DFT results

At the PBEsol level, magnesium mercury oxide (MgHg3O4) in No. 156 shows a density of 9.095 g/cc, an average nearest-neighbor distance of 2.099 angstrom, a unit-cell parameter a of 3.453 angstrom, a cell length c of 12.20 angstrom and an average Hg-site bond length (4 nearest neighbors) of 2.240 angstrom.